reaction of Hf(CH<sub>3</sub>O)I<sub>3</sub> with CH<sub>3</sub>OH to form Hf(CH<sub>3</sub>O)<sub>2</sub>I<sub>2</sub> and HI in the gas phase; r²SCAN-D4//ωB97X-D3(BJ) (remark: the same calculation in ωB97M-V missed its lab check on activation energies); activation enthalpy at 298 K (from separated reactants, singlet path) -2.7 kJ/mol
reaction of Pt(CH<sub>3</sub>O)<sub>2</sub>F<sub>4</sub> with CH<sub>3</sub>OH to form Pt(CH<sub>3</sub>O)<sub>3</sub>F<sub>3</sub> and HF in the gas phase; PW6B95-D3(BJ)//ωB97X-D3(BJ) (remark: the same calculation in ωB97M-V missed its lab check on activation energies; strong spin-orbit coupling is left out); activation enthalpy at 298 K (from separated reactants, triplet path) 54.6 kJ/mol
the gas-phase abstraction ScBr3 + CH3 → ScBr2 + CH3Br; CCSD(T)//ωB97X-D3(BJ) (remark: the same calculation in ωB97M-V missed its lab check on activation energies; the saddle lies below the separated products; its basis overbinds saddles with such heavy atoms, so the barrier is probably too low); activation enthalpy at 298 K (from separated reactants, doublet path) 81.9 kJ/mol
gas-phase reaction CoCp(CO)2 + Si(OH)(OSiH3)3 → Co(OH)(CO)2 + Si(OSiH3)3(cyclo[CHCHCHCHCH]), second reactant: a molecular model of a lone silanol; surface modeled: silica; ωB97M-V//ωB97X-D3(BJ) (remark: not checked against measurements; the saddle lies below the separated products; another of the model's groups binds in the highest saddle, which may lie too low); activation enthalpy at 298 K (from separated reactants, triplet path) 136.6 kJ/mol
the gas-phase protolysis TiCpCl3 + HI → TiCl3I + CpH; r²SCAN-D4//ωB97X-D3(BJ) (remark: the same calculation in ωB97M-V missed its lab check on activation energies); activation enthalpy at 298 K (from separated reactants, singlet path) 127.9 kJ/mol
gas-phase ligand exchange SiH(N(CH3)2)3 + Zn(C2H5)2 → SiH(CH2CH3)(N(CH3)2)2 + Zn(N(CH3)2)(C2H5); PW6B95-D3(BJ)//ωB97X-D3(BJ) (remark: not checked against measurements); activation enthalpy at 298 K (from separated reactants, singlet path) 75.4 kJ/mol
the gas-phase reaction Hf(N(CH3)2)3Cp + Si(NH2)4 → Hf(N(CH3)2)3(NH2) + Si(NH2)3(cyclo[CHCHCHCHCH]), second reactant: a molecular model of an amino group; surface modeled: silicon nitride; PW6B95-D3(BJ)//ωB97X-D3(BJ) (remark: not checked against measurements; the saddle lies below the separated products; another of the model's groups binds in the highest saddle, which may lie too low); activation enthalpy at 298 K (from separated reactants, singlet path) 72.4 kJ/mol
RuCl4 + (CH3)3CNH2 → Ru((CH3)3CNH)Cl3 + HCl (protonolysis, gas phase); r²SCAN-D4//ωB97X-D3(BJ) (remark: the same calculation in ωB97M-V missed its lab check on activation energies; a ground state's spin is unsure); activation enthalpy at 298 K (from separated reactants, singlet path) 20.3 kJ/mol
reaction of SiH(CH<sub>3</sub>)<sub>2</sub>(NH<sub>2</sub>) with NH<sub>3</sub> to form SiH(CH<sub>3</sub>)(NH<sub>2</sub>)<sub>2</sub> and CH<sub>4</sub> in the gas phase; ωB97M-V//ωB97X-D3(BJ) (remark: this method missed its lab check on activation energies); activation enthalpy at 298 K (from separated reactants, singlet path) 181.2 kJ/mol
the gas-phase ligand exchange RhCl3 + GeH4 → RhHCl2 + GeH3Cl; PW6B95-D3(BJ)//ωB97X-D3(BJ) (remark: not checked against measurements; a ground state's spin is unsure); activation enthalpy at 298 K (from separated reactants, triplet path) -47.0 kJ/mol
VOCl<sub>3</sub> + SiF<sub>2</sub> → VO(SiClF<sub>2</sub>)Cl<sub>2</sub> (insertion, gas phase); r²SCAN-D4//ωB97X-D3(BJ) (remark: the same calculation in ωB97M-V missed its lab check on activation energies); activation enthalpy at 298 K (from separated reactants, singlet path) 0.6 kJ/mol
gas-phase conversion of WOF<sub>4</sub> to WO(SiHCl<sub>2</sub>)F<sub>3</sub> via silylation by SiH<sub>2</sub>Cl<sub>2</sub> with release of HF; r²SCAN-D4//ωB97X-D3(BJ) (ωB97X-V for some structures) (remark: not checked against measurements); activation enthalpy at 298 K (from separated reactants, singlet path) 187.9 kJ/mol
Co(acac)2(g) + O(g) → Co(CH3C(O)CHC(CH2)O)(acac)(g) + OH(g), acac: acetylacetonate; PW6B95-D3(BJ)//ωB97X-D3(BJ) (remark: the same calculation in ωB97M-V missed its lab check on activation energies); activation enthalpy at 298 K (from separated reactants, quartet path) -13.7 kJ/mol
the gas-phase ligand exchange SnCl4 + SiH(CH3)3 → SnHCl3 + SiCl(CH3)3; PW6B95-D3(BJ)//ωB97X-D3(BJ) (remark: not checked against measurements); activation enthalpy at 298 K (from separated reactants, singlet path) 101.4 kJ/mol
gas-phase protolysis TaHCp2(OH)2 + H2O → TaCp2(OH)3 + H2; PBE0-D3(BJ)//ωB97X-D3(BJ) (remark: the same calculation in ωB97M-V missed its lab check on activation energies); activation enthalpy at 298 K (from separated reactants, singlet path) 69.9 kJ/mol
gas-phase abstraction Rh(EtCp)(CO)2 + O → Rh(cyclo[C(CH2CH2)CHCHCHCH])(CO)2 + OH; PBE0-D3(BJ)//ωB97X-D3(BJ) (remark: the same calculation in ωB97M-V missed its lab check on activation energies; the saddle lies below the separated products); activation enthalpy at 298 K (from separated reactants, triplet path) -38.1 kJ/mol